Simulation summary

[r2SCAN] tetragonal Co8Cu(001) slab [I4/mmm], film 7.0 angstroms in thickness: mean nearest-neighbour (NN) spacing = 2.434 Å, distance between the top and bottom atomic planes of the slab = 5.391 Å, minimum interatomic distance = 2.423 Å
[rev-vdW-DF2] rhombohedral CrSb3Se8 [R-3m]: formation energy = -0.25 eV per atom
[HSE06] Ti4SiC2Sb [P-6m2], (11-20) surface, 7.8 Å film: mean density of states in a window of roughly ±0.2 eV centred on E_F = 0.305 states/eV per atom
[PBEsol] Sr2Pd4GeBi3 [P-4m2], neutral Pd-on-Bi antisite (5-fold site), 30-atom cell: mean density of states in a window of roughly ±0.4 eV centred on E_F = 0.536 states/eV per atom
[PET-OMat-S (machine-learned potential)] tetragonal Au3AgCu2 [P4/mmm]: K_0 = 126 GPa
[r2SCAN+rVV10] MnSe2O5 [C2/c], (001) surface, 10.2 Å film (remark: doubtful: it includes the strain energy of another functional's geometry): surface energy per unit area = 0.37 J/m²
[r2SCAN] monoclinic La4RhPtTe2 [P2/m], neutral missing lanthanum atom (next to 2 Pt, 1 Rh and 3 Te), cell size N_atoms = 32: mean outward displacement of first-shell atoms from the defect site = -0.032 Å, largest displacement magnitude among host-lattice atoms = 0.121 Å
[HSE12] Sr2Au4InSn3 [P-4m2], Al substituting for In, 1 in 4: mean density of states in a window of roughly ±0.4 eV centred on E_F = 0.318 states/eV per atom